DFT results

With HSE06+D3(BJ), we obtain for a sheet of Pt4SSe4Te3 (space group Pm) (1 layer) a theoretical energy band gap of 0.81 eV.
With r2SCAN+D3(BJ), we obtain for InGaS2Se (space group Cmc2_1, orthorhombic) a harmonic average of the effective mass of holes over crystal directions of 0.840 mₑ.
With MACE-MPA-0 (machine-learned potential), we obtain for Ta4V4Fe3Co (space group P4/nbm, tetragonal) a G_VRH of 57.81 GPa, an isotropic Young's modulus in the Voigt–Reuss–Hill (VRH) scheme of 155.7 GPa, a c11 of 263.4 GPa, a c12 of 153.6 GPa, a c13 of 114.1 GPa and a c33 of 242.9 GPa.
With DFT-r2SCAN, we obtain for Ge2Si (space group P2_1, monoclinic) a theoretical energy band gap of 0.97 eV.
With DFT-PBEsol, we obtain for Ta on the Nb site (TaNb) in Ti2NbRuAl4 (space group Pmmm, orthorhombic) (1 of 4 replaced) a substitutional energy of 0.22 eV.
Calculations on a (11-20) slab of KZn4P3 (space group R-3m, rhombohedral) (t_film = 6.0 Å) with DFT-PBEsol yield a CBM depth below vacuum of 3.85 eV.
Calculations on Cd on the Cu site (CdCu) in KNaCuAs (space group P2_1/m, monoclinic) (1 of 8 replaced) with DFT-r2SCAN yield a lattice constant a of 5.733 Å, a lattice parameter b of 5.437 Å, a unit-cell edge length c of 6.533 Å, a ⟨dNN⟩ (dopant site, 2-fold coordination) of 2.534 Å and a change in cell volume per atom of 2.172 %.
With DFT-PBEsol, we obtain for a neutral Ti vacancy (next to 8 Fe) in Ti3MnFe2 (space group P4/mmm) (24-atom cell, from the pure elements) a formation energy E_f of 4.77 eV.
With SevenNet-0 (machine-learned potential), we obtain for a neutral Ni vacancy (site 2 of 2) in Ni4Ag3In3 (space group P-3m1) (30-atom cell, from the pure elements) a formation energy E_f of -0.07 eV.
With DFT (LDA), we obtain for a neutral vacancy on the Ti sublattice (VTi) in TiRhCu4 (space group F-43m, cubic) (vs. pure elements, 24 atoms/cell) (remark: doubtful: it includes the strain energy of another functional's geometry) a formation energy E_f of 3.85 eV.
With AM05, we obtain for a neutral vacancy on the As sublattice (VAs) (4-fold site) in Sr2Pd4GeAs3 (space group P-4m2, tetragonal) (30 atoms per supercell) a density of states within about 0.4 eV of the Fermi energy of 0.539 states/eV per atom.
With DFT-r2SCAN, we obtain for a (001) film of MoPt2 (about 12 Å thick, with Au for the outermost Pt) a work function Φ of 5.23 eV.
Calculations on a neutral S interstitial in La3CdAlS7 (space group P63) (24-atom cell, from the pure elements) with vdW-DF-cx (remark: doubtful: it includes the strain energy of another functional's geometry) yield a formation energy E_f of 0.82 eV.
With DFT-HSE06, we obtain for a neutral H interstitial (H_i) in GdAgCu4 (space group F-43m, cubic) (vs. pure elements, 24 atoms/cell) (remark: doubtful: it includes the strain energy of another functional's geometry) a formation energy E_f of 0.30 eV.
Calculations on a (001) slab of MnAu6Ag2 (space group C2/m, monoclinic) (t_film = 16.4 Å) with DFT-HSE06 yield a total magnetic moment per atom of 0.53 Bohr magnetons per atom.
With r2SCAN+rVV10, we obtain for a neutral vacancy on the O sublattice (v_O) (site 1 of 5) in Ba2VPO7 (space group Cm, monoclinic) (33 atoms per supercell) a total spin moment per cell of 2 Bohr magnetons and a maximum local spin moment of 1.189 Bohr magnetons.